r2SCAN meta-GGA run on BiZrO4 (P-1), (001) surface finished: E_surf = 0.90 J/m2
r2SCAN+rVV10 run on (2-1-13)-oriented Rb12Au6O surface (R-3, rhombohedral) (remark: perhaps lowered by a distortion) finished: E_surf = 0.20 J/m2